Crystal  Symmetry  Case  observed  Functional  Remark  Result
ZrYN$_2$(10$\bar{1}$4) surface  No. 166  -  -  r2SCAN  on (10−14), next to N and Y  barrier to splitting adsorbed H2 in r2SCAN 0.42 eV; barrier to splitting gaseous H2 in r2SCAN 0.31 eV; energy of H2's fragments side by side in r2SCAN 0.00 eV; transition-state energy for splitting H2 in r2SCAN 0.31 eV
In$_2$MgAc  No. 62  -  -  r2SCAN  -  bulk modulus 49 GPa
Ni$_7$Ge$_4$(100) surface  No. 44  without spin polarization  -  r2SCAN  -  surface energy 1.46 J/m²
Pd$_3$Li$_4$(001) surface  No. 139  -  -  BEEF-vdW, on RPBE's structures  -  adsorption energy of H by BEEF-vdW -0.30 eV; adsorption energy of S by BEEF-vdW -2.10 eV; adsorption energy of H less that of S by BEEF-vdW 1.80 eV
BiAuMo2O8  C2/m  -  -  r2SCAN+rVV10  -  net magnetic moment 0.00 μB per atom
Al$_{18}$Ni$_9$FeMn$_8$  No. 12  -  -  r2SCAN  -  shear modulus 78 GPa; Young's modulus 192 GPa
LiCuO  I4/mmm  (110) surface  -  r2SCAN  -  semilocal electron affinity 2.14 eV; semilocal ionisation energy 3.74 eV
Mn5Si3-type Zr5Si3  P63/mcm  -  density = 5.9 g/cm³  LDA  -  density 6.10 g/cm³; energy above competing phases 31 meV/atom; states at Fermi level 0.38 per eV per atom
BaGeN2  Pbca  -  -  r2SCAN  -  density 6.26 g/cm³; energy above competing phases 61 meV/atom; cohesive energy 4.50 eV/atom
InNb  No. 139  -  -  r2SCAN+rVV10  -  bulk modulus 110 GPa
TiHf$_2$O$_6$  No. 60  -  -  r2SCAN  -  hole self-trapping energy 0.62 eV; depth of the self-trapped hole's level 1.84 eV
Sm2Pd5Cu5  Amm2  no spin  -  r2SCAN  -  volume 16.4 Å³ per atom